Simulation summary

Calculations on a (11-1) slab of SnRuS (P2_1/c) (S termination above Sn) with r²SCAN yield a surface energy of 0.75 J/m2.
With r²SCAN, we obtain for a (110) slab of CrGa4 (Im-3m) (half a plane of Ga termination above CrGa2) a surface energy of 1.59 J/m2.
Calculations on the (010) surface of Ta10W (C2/m) (ending in Ta10W over Ta10W) with r²SCAN yield a surface energy of 2.64 J/m2.
Calculations on a (001) slab of ZrMnRh2 (P4/mmm) (half a plane of ZrMn termination above 2 Rh) with r²SCAN yield a surface energy of 2.40 J/m2.
Calculations on a (10-11) slab of TaFe2 (P6_3/mmc) (half a plane of Fe termination above 2 Fe) with r²SCAN yield a surface energy of 2.93 J/m2.
With r²SCAN, we obtain for a (101) slab of BaZrN2 (P4/nmm) (Ba termination above N) a surface energy of 1.15 J/m2.
With r²SCAN, we obtain for a (100) slab of ScFe2 (Fd-3m) (half a plane of Fe termination above Sc) a surface energy of 2.01 J/m2.
Calculations on a (100) slab of C12H12BN8Tl (P-1) (Tl termination above H) with r2SCAN+rVV10 yield a surface energy of 0.17 J/m2.
With r2SCAN+rVV10, we obtain for the (10-1) surface of C6H8KN5O2 (C2/c) (ending in half a plane of K over 2 H) a surface energy of 0.22 J/m2.
With r²SCAN, we obtain for the (0001) surface of TbMn6Sn6 (P6/mmm) (ending in half a plane of Sn over Sn) a surface energy of 0.94 J/m2.
Calculations on the (011) surface of BaSm2CoO5 (Immm) (ending in half a plane of Ba over O) with r2SCAN+U yield a surface energy of 1.11 J/m2.
Calculations on a (112) slab of MoFe2B4 (Immm) (B termination above FeB) with r²SCAN yield a surface energy of 2.02 J/m2.